{"compound": "bare W(110) versus amorphous SiO2 with 4.1 OH per nm²", "system": "initial uptake of dichlorobis(cyclopentadienyl)hafnium after the inhibitor acetylacetone (enol) (100 Pa; a full layer wherever it stays), precursor at 10 Pa", "method": "transition-state theory on r2SCAN+rVV10 (no better than guessing on published processes)", "remark": "this method missed its lab check on sticking probabilities; first steps on ideal surfaces, not a film's selectivity; one patch of a glass that a learned potential made; the limits are for a further step that takes 1 s or no time; the reference surface relaxed to a lower form; the slab has a lower form; this approach missed its lab check on selectivity; uptake on SiO2 may be too low; uptake on W(110) may be too high", "minimum log10 ratio of the uptake rate on W(110) to that on SiO₂ at 150 °C": -16.6, "minimum log10 ratio of the uptake rate on W(110) to that on SiO₂ at 250 °C": -14.0, "minimum log10 ratio of the uptake rate on W(110) to that on SiO₂ at 350 °C": -13.7, "upper bound of log_10(r_W(110)/r_SiO₂), r = uptake rate, at 150 °C": -3.4, "upper bound of log_10(r_W(110)/r_SiO₂), r = uptake rate, at 250 °C": -2.5, "upper bound of log_10(r_W(110)/r_SiO₂), r = uptake rate, at 350 °C": -1.9}